Within DFT (LDA), TiSiGe₂ (P4̄m2) (remark: doubtful: it includes the strain energy of another functional's geometry) is found to have a formation enthalpy of 0.40 eV per atom.

CrTaTi₂C₂ (P6₃/mmc) was studied in DFT-PBE, where its net spin moment equals 0.38 μB per atom.

Within PBE+D3(BJ), Hf2S2TeSe (P3m1) is found to have a cell length a of 3.692 Å, a unit cell dimension c of 24.38 Å, a density ρ of 7.242 g/cm^3, a mean NN distance of 2.617 Å and a mean separation ⟨d⟩ between hafnium and its 3 closest neighbors of 2.537 Å.

NiPdSi₂ (Pmmn) was studied in DFT (LDA) (remark: doubtful: it includes the strain energy of another functional's geometry), where its formation enthalpy equals -0.52 eV per atom.

GaAlIn₄N₆ (Pm) (1:1 superlattice) was studied in PET-OMAD-S+D3(BJ) (machine-learned potential), where its average volume per atom equals 13.7 A^3/atom.

Within DFT (r2SCAN), W6ReMo (P2/m) (1 + 1 superlattice) is found to have a formation enthalpy of 0.02 eV per atom.

Within PBEsol+D3(BJ), a sheet of InSe (two layers, turned 180°, Se over a hollow) is found to have an electron affinity χ of 4.51 eV.

Within hybrid DFT (HSE06), a sheet of MoSeTe is found to have a calculated direct band gap of 1.856 eV.